Calculated properties

## a regular Hf-O bond near the interface of HfSiO4 on Si(001), 1.4 Å into the amorphous HfSiO4 from interface 1, the upper (001) face of Si against HfSiO4, total charge 0, reaction: Hf-O + H2 → Hf-H + H-O
r2SCAN+rVV10 results
remark: one path at one site in one model; not checked against measurements
energy of the initial state relative to the neutral site alone and H2 in the gas: 0.10 eV
energy of the transition state relative to the neutral site alone and H2 in the gas: 2.66 eV
energy of the final state relative to the neutral site alone and H2 in the gas: 2.42 eV

## vacant O site near the interface of SiO2 on 4H-SiC (0001) and (000-1), 5.6 Å into the amorphous SiO2 from interface 2, the C face, (000-1), of 4H-SiC against SiO2, total charge 0, reaction: Si-Si + H2 → Si-H + H-Si
HSE results
remark: one path at one site in one model; not checked against measurements
energy of the initial state relative to the neutral site alone and H2 in the gas: 0.06 eV
energy of the transition state relative to the neutral site alone and H2 in the gas: 2.54 eV
energy of the final state relative to the neutral site alone and H2 in the gas: -0.40 eV

## a regular Ge-O bond near the interface of HfO2 on Ge(001), 0.0 Å into the Ge from interface 1, the upper (001) face of Ge against HfO2, total charge 0, reaction: Ge-O + H2 → Ge-H + H-O
HISS results
remark: one path at one site in one model; the bonds that change differ from those named; an end point may not be fully relaxed; the path dips below its start; not checked against measurements
energy of the initial state relative to the neutral site alone and H2 in the gas: 0.13 eV